DFT results

* TiSi2 [Fddd], free-standing 1.07 nm thick (001) film, with a the shortest axis and c the longest, 5 atomic layers, with 5.1 O atoms/nm² adsorbed in an ordered layer on the top face, 300 K, current along [100]: r2SCAN (remark: not checked against measurements) ballistic Landauer conductance per width 6.10 G₀/nm, ballistic electrical conductance divided by cross-section area 0.444 ×10¹⁵ S/m², bulk-normalized ballistic conductance per area 0.663, electrical conductivity normalized to the bulk value for the same constant relaxation time 0.381
* CoSi (cobalt monosilicide) [P2₁3, #198], freestanding 2.41 nm (100) film, 44 atomic layers, both faces Co/Si-terminated and cut 0.87 Å above the next Co/Si layer, 300 K, current along the more conductive in-plane <100> axis: r2SCAN (remark: not checked against measurements; magnetic here, unlike the bulk, perhaps spuriously; functionals differ widely on its moments) ballistic Landauer conductance per unit width at μ − E_F = -0.2 eV 7.22 G₀/nm, ballistic Landauer conductance per unit width at μ − E_F = -0.1 eV 4.20 G₀/nm, ballistic Landauer conductance per unit width at μ − E_F = +0.1 eV 5.86 G₀/nm, ballistic Landauer conductance per unit width at μ − E_F = +0.2 eV 5.90 G₀/nm
* CuAl₂ (copper dialuminide) [I4/mcm, #140], freestanding 0.99 nm (110) film, 9 atomic layers, both faces Al-terminated and cut 1.35 Å above the next Al layer, 300 K, current along [001]: PBEsol on rescaled r²SCAN geometries (remark: not checked against measurements) ballistic Landauer conductance per width 11.9 G₀/nm, ballistic electrical conductance divided by cross-section area 0.926 ×10¹⁵ S/m², bulk-normalized ballistic conductance per area 0.810, electrical conductivity normalized to the bulk value for the same constant relaxation time 0.600
* PtSi (platinum silicide) [Pnma, #62], freestanding 1.12 nm (100) film, 16 atomic layers, both faces Si-terminated and cut 0.96 Å above the next Pt layer, 300 K, current along [001]: PBEsol on rescaled r²SCAN geometries (remark: not checked against measurements) ballistic Landauer conductance per unit width at μ − E_F = -0.2 eV 4.05 G₀/nm, ballistic Landauer conductance per unit width at μ − E_F = -0.1 eV 3.53 G₀/nm, ballistic Landauer conductance per unit width at μ − E_F = +0.1 eV 4.53 G₀/nm, ballistic Landauer conductance per unit width at μ − E_F = +0.2 eV 6.44 G₀/nm
* Ir (iridium) [Fm3̄m, #225], freestanding 1.09 nm (110) film, 8 atomic layers, with 9.5 N atoms/nm² adsorbed in an ordered layer on the top face, 300 K, current along [001]: RPBE on rescaled r²SCAN geometries (remark: not checked against measurements) ballistic Landauer conductance per width 14.0 G₀/nm, ballistic electrical conductance divided by cross-section area 0.989 ×10¹⁵ S/m², bulk-normalized ballistic conductance per area 0.492, electrical conductivity normalized to the bulk value for the same constant relaxation time 0.205
* Ru (ruthenium) [P6₃/mmc, #194], freestanding 1.71 nm (0001) film, 8 atomic layers, 300 K, current along [1-100]: PBEsol on rescaled r²SCAN geometries (remark: not checked against measurements) ballistic Landauer conductance per unit width at μ − E_F = -0.2 eV 34.5 G₀/nm, ballistic Landauer conductance per unit width at μ − E_F = -0.1 eV 33.8 G₀/nm, ballistic Landauer conductance per unit width at μ − E_F = +0.1 eV 33.4 G₀/nm, ballistic Landauer conductance per unit width at μ − E_F = +0.2 eV 34.3 G₀/nm
* Cu (copper) [Fm3̄m, #225], freestanding 3.1 nm (111) film, 15 atomic layers, 300 K, current along [10-1]: RPBE on rescaled r²SCAN geometries (remark: not checked against measurements) ballistic Landauer conductance per width 45.5 G₀/nm, ballistic electrical conductance divided by cross-section area 1.11 ×10¹⁵ S/m², bulk-normalized ballistic conductance per area 0.991, electrical conductivity normalized to the bulk value for the same constant relaxation time 0.938
* NbAs (niobium arsenide) [I4₁md, #109], freestanding 2.36 nm (001) film, 16 atomic layers, unlike faces with the top one Nb-terminated, 300 K, current along the less conductive in-plane <100> axis: PBEsol on rescaled r²SCAN geometries (remark: not checked against measurements) ballistic Landauer conductance per unit width at μ − E_F = -0.2 eV 11.5 G₀/nm, ballistic Landauer conductance per unit width at μ − E_F = -0.1 eV 10.2 G₀/nm, ballistic Landauer conductance per unit width at μ − E_F = +0.1 eV 6.13 G₀/nm, ballistic Landauer conductance per unit width at μ − E_F = +0.2 eV 5.25 G₀/nm
* Rh (rhodium metal) [Fm3̄m, #225], freestanding 2.2 nm (111) film, 10 atomic layers, 300 K, current along [1-21]: RPBE on rescaled r²SCAN geometries (remark: not checked against measurements; functionals differ widely on its moments) ballistic Landauer conductance per unit width at μ − E_F = -0.2 eV 52.8 G₀/nm, ballistic Landauer conductance per unit width at μ − E_F = -0.1 eV 52.3 G₀/nm, ballistic Landauer conductance per unit width at μ − E_F = +0.1 eV 49.0 G₀/nm, ballistic Landauer conductance per unit width at μ − E_F = +0.2 eV 50.5 G₀/nm
* MoP (molybdenum phosphide) [P6̄m2, #187], freestanding 1.11 nm (0001) film, 7 atomic layers, both faces P-terminated, 300 K, current along [11-20]: PBEsol on rescaled r²SCAN geometries (remark: not checked against measurements) ballistic Landauer conductance per width 4.28 G₀/nm, ballistic electrical conductance divided by cross-section area 0.300 ×10¹⁵ S/m², bulk-normalized ballistic conductance per area 0.478, electrical conductivity normalized to the bulk value for the same constant relaxation time 0.269
* CoSi₂ (cobalt disilicide) [Fm3̄m, #225], freestanding 1.13 nm (110) film, 6 atomic layers, with 5 F atoms/nm² adsorbed in an ordered layer on the top face, 300 K, current along [1-10]: RPBE on rescaled r²SCAN geometries (remark: not checked against measurements) ballistic Landauer conductance per width 8.40 G₀/nm, ballistic electrical conductance divided by cross-section area 0.570 ×10¹⁵ S/m², bulk-normalized ballistic conductance per area 0.728, electrical conductivity normalized to the bulk value for the same constant relaxation time 0.503, ballistic conductance ratio G/G_clean (same crystallographic direction) 0.892
* Al₃Sc (scandium trialuminide) [Pm3̄m, #221], freestanding 1.18 nm (111) film, 5 atomic layers, with 3.5 N atoms/nm² adsorbed in an ordered layer on the top face, 300 K, current along [10-1]: r2SCAN (remark: not checked against measurements) ballistic Landauer conductance per unit width at μ − E_F = -0.2 eV 5.45 G₀/nm, ballistic Landauer conductance per unit width at μ − E_F = -0.1 eV 5.35 G₀/nm, ballistic Landauer conductance per unit width at μ − E_F = +0.1 eV 4.40 G₀/nm, ballistic Landauer conductance per unit width at μ − E_F = +0.2 eV 4.95 G₀/nm
* Nb (niobium) [Im3̄m, #229], freestanding 1.41 nm (110) film, 6 atomic layers, 300 K, current along [001]: PBEsol on rescaled r²SCAN geometries (remark: not checked against measurements) ballistic Landauer conductance per width 30.5 G₀/nm, ballistic electrical conductance divided by cross-section area 1.70 ×10¹⁵ S/m², bulk-normalized ballistic conductance per area 0.859, electrical conductivity normalized to the bulk value for the same constant relaxation time 0.777
* RuSi (ruthenium monosilicide) [Pm3̄m, #221], freestanding 1.02 nm (100) film, 7 atomic layers, both faces Si-terminated, 300 K, current along [011]: PBEsol + non-self-consistent spin-orbit coupling on rescaled r²SCAN geometries (remark: not checked against measurements; functionals differ widely on its moments) ballistic Landauer conductance per width 10.4 G₀/nm, ballistic electrical conductance divided by cross-section area 0.793 ×10¹⁵ S/m², bulk-normalized ballistic conductance per area 1.84, electrical conductivity normalized to the bulk value for the same constant relaxation time 0.885
* Al [Fm-3m], free-standing 0.69 nm thick (111) film, 3 atomic layers, with 7.3 O atoms/nm² adsorbed in an ordered layer on the top face, 300 K, current along [10-1]: RPBE on rescaled r²SCAN geometries (remark: not checked against measurements) ballistic Landauer conductance per unit width at μ − E_F = -0.2 eV 6.30 G₀/nm, ballistic Landauer conductance per unit width at μ − E_F = -0.1 eV 6.11 G₀/nm, ballistic Landauer conductance per unit width at μ − E_F = +0.1 eV 5.43 G₀/nm, ballistic Landauer conductance per unit width at μ − E_F = +0.2 eV 4.91 G₀/nm
* NiSi (nickel monosilicide) [Pnma, #62], freestanding 1.11 nm (001) film, 16 atomic layers, both faces Si-terminated and cut 0.59 Å above the next Ni layer, 300 K, current along [100]: r2SCAN (remark: not checked against measurements) ballistic Landauer conductance per width 6.52 G₀/nm, ballistic electrical conductance divided by cross-section area 0.454 ×10¹⁵ S/m², bulk-normalized ballistic conductance per area 0.701, electrical conductivity normalized to the bulk value for the same constant relaxation time 0.451
* RuAl [Pm-3m], free-standing 3.13 nm thick (100) film, 21 atomic layers, both faces Al-terminated, 300 K, current along [010]: RPBE on rescaled r²SCAN geometries (remark: not checked against measurements) ballistic Landauer conductance per unit width at μ − E_F = -0.2 eV 52.4 G₀/nm, ballistic Landauer conductance per unit width at μ − E_F = -0.1 eV 48.5 G₀/nm, ballistic Landauer conductance per unit width at μ − E_F = +0.1 eV 39.0 G₀/nm, ballistic Landauer conductance per unit width at μ − E_F = +0.2 eV 33.4 G₀/nm
* W (tungsten) [Im3̄m, #229], freestanding 0.67 nm (110) film, 3 atomic layers, with 7 H atoms/nm² adsorbed in an ordered layer on the top face, 300 K, current along [1-1-1]: r2SCAN (remark: not checked against measurements) ballistic Landauer conductance per width 9.82 G₀/nm, ballistic electrical conductance divided by cross-section area 1.13 ×10¹⁵ S/m², bulk-normalized ballistic conductance per area 1.36, electrical conductivity normalized to the bulk value for the same constant relaxation time 0.916, ballistic conductance ratio G/G_clean (same crystallographic direction) 0.842
* NiSi₂ (nickel disilicide) [Fm3̄m, #225], freestanding 4.04 nm (111) film, 39 atomic layers, both faces Si-terminated and cut 0.78 Å above the next Ni layer, 300 K, current along [1-21]: PBEsol on rescaled r²SCAN geometries (remark: not checked against measurements) ballistic Landauer conductance per width 26.9 G₀/nm, ballistic electrical conductance divided by cross-section area 0.514 ×10¹⁵ S/m², bulk-normalized ballistic conductance per area 0.845, electrical conductivity normalized to the bulk value for the same constant relaxation time 0.695
* Mo (molybdenum) [Im3̄m, #229], freestanding 1.73 nm (100) film, 11 atomic layers, 300 K, current along [001]: PBEsol on rescaled r²SCAN geometries (remark: not checked against measurements) ballistic Landauer conductance per unit width at μ − E_F = -0.2 eV 16.8 G₀/nm, ballistic Landauer conductance per unit width at μ − E_F = -0.1 eV 18.3 G₀/nm, ballistic Landauer conductance per unit width at μ − E_F = +0.1 eV 20.2 G₀/nm, ballistic Landauer conductance per unit width at μ − E_F = +0.2 eV 21.6 G₀/nm
* NiAl (nickel monoaluminide) [Pm3̄m, #221], freestanding 1.29 nm (100) film, 9 atomic layers, both faces Al-terminated, with 6.1 O atoms/nm² adsorbed in an ordered layer on the top face, 300 K, current along [010]: RPBE on rescaled r²SCAN geometries (remark: not checked against measurements) ballistic Landauer conductance per width 13.8 G₀/nm, ballistic electrical conductance divided by cross-section area 0.818 ×10¹⁵ S/m², bulk-normalized ballistic conductance per area 0.847, electrical conductivity normalized to the bulk value for the same constant relaxation time 0.620, ballistic conductance ratio G/G_clean (same crystallographic direction) 0.856
* Os (osmium) [P6₃/mmc, #194], freestanding 1.19 nm (101̄0) film, 10 atomic layers, both faces Os-terminated and cut 0.79 Å above the next layer, 300 K, current along [1-210]: RPBE on rescaled r²SCAN geometries (remark: not checked against measurements; functionals differ widely on its moments) ballistic Landauer conductance per unit width at μ − E_F = -0.2 eV 18.2 G₀/nm, ballistic Landauer conductance per unit width at μ − E_F = -0.1 eV 19.5 G₀/nm, ballistic Landauer conductance per unit width at μ − E_F = +0.1 eV 19.3 G₀/nm, ballistic Landauer conductance per unit width at μ − E_F = +0.2 eV 19.6 G₀/nm
* Ag (silver) [Fm3̄m, #225], freestanding 1.16 nm (110) film, 8 atomic layers, 300 K, current along [001]: RPBE on rescaled r²SCAN geometries (remark: not checked against measurements) ballistic Landauer conductance per unit width at μ − E_F = -0.2 eV 10.9 G₀/nm, ballistic Landauer conductance per unit width at μ − E_F = -0.1 eV 11.2 G₀/nm, ballistic Landauer conductance per unit width at μ − E_F = +0.1 eV 11.0 G₀/nm, ballistic Landauer conductance per unit width at μ − E_F = +0.2 eV 11.1 G₀/nm
* WC (tungsten carbide) [P6̄m2, #187], freestanding 1.28 nm (0001) film, 9 atomic layers, both faces W-terminated, 300 K, current along [11-20]: PBEsol on rescaled r²SCAN geometries (remark: not checked against measurements) ballistic Landauer conductance per width 6.99 G₀/nm, ballistic electrical conductance divided by cross-section area 0.426 ×10¹⁵ S/m², bulk-normalized ballistic conductance per area 1.40, electrical conductivity normalized to the bulk value for the same constant relaxation time 1.44
* RhAl (rhodium aluminide) [Pm3̄m, #221], freestanding 2.95 nm (110) film, 14 atomic layers, 300 K, current along [001]: PBEsol + non-self-consistent spin-orbit coupling on rescaled r²SCAN geometries (remark: not checked against measurements) ballistic Landauer conductance per unit width at μ − E_F = -0.2 eV 17.4 G₀/nm, ballistic Landauer conductance per unit width at μ − E_F = -0.1 eV 18.1 G₀/nm, ballistic Landauer conductance per unit width at μ − E_F = +0.1 eV 19.8 G₀/nm, ballistic Landauer conductance per unit width at μ − E_F = +0.2 eV 21.7 G₀/nm
* TiN (titanium nitride) [Fm3̄m, #225], freestanding 0.85 nm (100) film, 4 atomic layers, 300 K, current along [001]: r2SCAN (remark: not checked against measurements) ballistic Landauer conductance per unit width at μ − E_F = -0.2 eV 9.97 G₀/nm, ballistic Landauer conductance per unit width at μ − E_F = -0.1 eV 10.7 G₀/nm, ballistic Landauer conductance per unit width at μ − E_F = +0.1 eV 13.3 G₀/nm, ballistic Landauer conductance per unit width at μ − E_F = +0.2 eV 14.2 G₀/nm
* Au (gold) [Fm3̄m, #225], freestanding 0.73 nm (110) film, 5 atomic layers, 300 K, current along [1-10]: r2SCAN (remark: not checked against measurements) ballistic Landauer conductance per width 8.94 G₀/nm, ballistic electrical conductance divided by cross-section area 0.949 ×10¹⁵ S/m², bulk-normalized ballistic conductance per area 1.05, electrical conductivity normalized to the bulk value for the same constant relaxation time 1.03
* Cu₃Al [Pmmn, #59], freestanding 0.21 nm (100) film, with the a axis shorter than b, 1 atomic layer, 300 K, current along [001]: RPBE on rescaled r²SCAN geometries (remark: not checked against measurements) ballistic Landauer conductance per width 3.98 G₀/nm, ballistic electrical conductance divided by cross-section area 1.44 ×10¹⁵ S/m², bulk-normalized ballistic conductance per area 1.54, electrical conductivity normalized to the bulk value for the same constant relaxation time 1.83
* RhSi [P213], free-standing 1.08 nm thick (111) film, 16 atomic layers, unlike faces with the top one Rh-terminated and cut 0.81 Å above the next Si layer, 300 K, current along [1-21]: PBEsol on rescaled r²SCAN geometries (remark: not checked against measurements) ballistic Landauer conductance per width 2.88 G₀/nm, ballistic electrical conductance divided by cross-section area 0.207 ×10¹⁵ S/m², bulk-normalized ballistic conductance per area 2.04, electrical conductivity normalized to the bulk value for the same constant relaxation time 0.966
* WSi₂ (tungsten disilicide) [I4/mmm, #139], freestanding 2.27 nm (110) film, 10 atomic layers, 300 K, current along [1-1-1]: PBEsol on rescaled r²SCAN geometries (remark: not checked against measurements) ballistic Landauer conductance per unit width at μ − E_F = -0.2 eV 11.1 G₀/nm, ballistic Landauer conductance per unit width at μ − E_F = -0.1 eV 9.24 G₀/nm, ballistic Landauer conductance per unit width at μ − E_F = +0.1 eV 9.18 G₀/nm, ballistic Landauer conductance per unit width at μ − E_F = +0.2 eV 8.58 G₀/nm
* IrSi (iridium monosilicide) [Pnma, #62], freestanding 0.42 nm (101) film, 6 atomic layers, both faces Ir-terminated and cut 0.21 Å above the next Si layer, 300 K, current along [010]: RPBE on rescaled r²SCAN geometries (remark: not checked against measurements; partly reconstructed from the ideal cut) ballistic Landauer conductance per unit width at μ − E_F = -0.2 eV 3.48 G₀/nm, ballistic Landauer conductance per unit width at μ − E_F = -0.1 eV 3.47 G₀/nm, ballistic Landauer conductance per unit width at μ − E_F = +0.1 eV 2.85 G₀/nm, ballistic Landauer conductance per unit width at μ − E_F = +0.2 eV 3.22 G₀/nm
* Mo₃Al [Pm3̄n, #223], freestanding 0.75 nm (111) film, 11 atomic layers, both faces Al-terminated, 300 K, current along [1-21]: PBEsol on rescaled r²SCAN geometries (remark: not checked against measurements) ballistic Landauer conductance per width 2.28 G₀/nm, ballistic electrical conductance divided by cross-section area 0.237 ×10¹⁵ S/m², bulk-normalized ballistic conductance per area 0.468, electrical conductivity normalized to the bulk value for the same constant relaxation time 0.120